Calculated properties

r2SCAN+U predicts that LiCrCl2F (C2/c) (remark: the magnetic order is undecided) has a largest atomic moment of 3.12 μB, a magnetisation of 0.00 T and a lead of parallel spins over the best other order of 0.0 meV per magnetic atom.